First-principles data

Calculations on bismuth incorporated on the selenium sublattice (Bi(Se)) in tetragonal zinc gallium selenide (ZnGa2Se4) in P-42m, tetragonal (1 in 16) with PBEsol (remark: doubtful: the moment doesn't fit the electron count, so bands are partly filled on this k-mesh) yield a total magnetic moment per cell of 0.800 μB and a largest atomic spin magnetic moment of 0.188 μB.

With r²SCAN, we obtain for a (11-20)-oriented surface of rhombohedral Hf2GaN in R3m, rhombohedral (9.5 Å film) a surface energy γ of 2.0 J/m².

Calculations on a neutral platinum-on-tin antisite (Pt(Sn)) (next to 6 Pd and 3 Pt) in trigonal PdPtSn in P31m, trigonal (27-atom cell) with r²SCAN yield an average outward relaxation of the first-neighbor shell around the defect of 0.065 Å and a maximum atomic displacement in the host lattice of 0.603 Å.

Calculations on a (100) thin film of SrPd2Sb2 (about 14 Å thick, with Cu for the outermost Pd) with PBEsol yield a vacuum work function of 4.0 eV.

Calculations on tellurium incorporated on the antimony sublattice (Te(Sb)) (site 2 of 3) in triclinic Ga3AlAsSb3 in P1, triclinic (1 in 12) with HSE06 yield a computed max. energy gap near EF of 0.311 eV and a computed highest occupied to lowest unoccupied eigenvalue gap of 0.000 eV.

Calculations on Sc2NbSi2 in P4/mbm with HSE06 yield a D(E) averaged from about 0.4 eV below to about 0.4 eV above EF of 0.560 states/eV per atom.

Calculations on a (110)-oriented surface of tetragonal Hf2RhZn in P4/mmm, tetragonal (4.6 Å film) with SevenNet-0 (machine-learned potential) yield a surface energy γ of 1.5 J/m².

Calculations on a neutral missing cadmium atom (V(Cd)) (next to 4 Se) in rhombohedral MgCd5S2Se4 in R3, rhombohedral (24-atom cell, from the pure elements) with SevenNet-l3i5 (machine-learned potential) yield a formation enthalpy of 3.0 eV.

With vdW-DF3-opt1, we obtain for bismuth incorporated on the indium sublattice (Bi(In)) (site 1 of 2) in rhombohedral In3Te4 in R-3m, rhombohedral (1 in 12) a D(E) averaged from about 0.4 eV below to about 0.4 eV above EF of 0.296 states/eV per atom.

Calculations on Hf2S3Te in C2/m with rVV10 yield a D(E) averaged from about 0.4 eV below to about 0.4 eV above EF of 0.155 states/eV per atom.

With r²SCAN, we obtain for the (101) surface of FeIn2S4 in I-42m (14.8 Å film) an E_vac − E_VBM of 5.2 eV.

Calculations on monoclinic TiZrS4 in C2/c, monoclinic with rev-vdW-DF2 yield a computed E_gap of 0.2 eV.

Calculations on a (10-10)-oriented surface of hexagonal AlTiSiN in P63mc, hexagonal (12.3 Å film) with PBEsol (remark: doubtful: a label or description may not fit the structure that was computed) yield a vacuum work function of 4.0 eV.

With PBEsol, we obtain for a (100) film of LaAg4Al2 (about 10 Å thick (on the ordered crystal's own axes), with Cu for the outermost Ag) a nearest-neighbor distance averaged over all atoms of 2.686 Å, a vertical height h between the lowest and highest atoms of 9.045 Å and a shortest interatomic distance between a substituted site and the remainder of the film of 2.482 Å.

With optB88-vdW, we obtain for mercury incorporated on the aluminum sublattice (Hg(Al)) (site 1 of 2) in monoclinic Sc5Al3N8 in P2/m, monoclinic (1 in 6) (remark: doubtful) a total magnetic moment per cell of 0.000 μB and a largest atomic spin magnetic moment of 0.000 μB.

Calculations on a (001)-oriented surface of orthorhombic InRhO3 in Pnma, orthorhombic (7.9 Å film) with HSE06 yield an E_vac − E_VBM of 6.0 eV.

Calculations on monoclinic Mg2Cu4SiGeS6Se2 in Cm, monoclinic with r²SCAN yield a formation energy of -0.7 eV per atom.

With r²SCAN, we obtain for iridium incorporated on the cobalt sublattice (Ir(Co)) (11-fold site) in hexagonal CaCo6As4 in P-6m2, hexagonal (1 in 18) a D(E) averaged from about 0.4 eV below to about 0.4 eV above EF of 0.656 states/eV per atom.

Calculations on monoclinic MgAg2SnTe3Se in Cm, monoclinic with HSE06 yield a formation energy of -0.5 eV per atom.

Calculations on a (010) thin film of BeZnTe2 (about 8 Å thick ({11-20} on the underlying hexagonal axes), with S for the outermost Te) with r²SCAN yield a computed E_gap of 2.8 eV.

With r²SCAN, we obtain for a (0001) thin film of NiCu2Al2 (about 10 Å thick (on the ordered crystal's own axes), with Mn for the outermost Al) a D(E) averaged from about 0.2 eV below to about 0.2 eV above EF of 0.757 states/eV per atom, a spin polarisation in the vicinity of the Fermi level of -52.31 % and a largest atomic spin magnetic moment of 3.913 μB.

With r²SCAN+rVV10, we obtain for cobalt incorporated on the copper sublattice (Co(Cu)) (next to 8 Al and 2 Ru) in tetragonal RuIrCu2Al8 in P422, tetragonal (1 in 8) a substitution energy of -0.4 eV.

With PBEsol, we obtain for a (010)-oriented surface of monoclinic Li2UTe3 in C2/m, monoclinic (6.4 Å film) an E_vac − E_VBM of 4.2 eV.

With AM05, we obtain for triclinic Y5BiSc2O12 in P1, triclinic (remark: doubtful: it includes the strain energy of another functional's geometry) a formation energy of -3.3 eV per atom.